At the MACE-MPA-0 (machine-learned potential) level, CoAgCu2 in P2/m (remark: without LO-TO splitting) shows a highest zone-center phonon frequency of 236 cm-1.